the TaInSr₂O₆ (100) surface (I4/m, No. 87) was studied in r2SCAN meta-GGA, where its surface energy γ equals 1.32 J/m².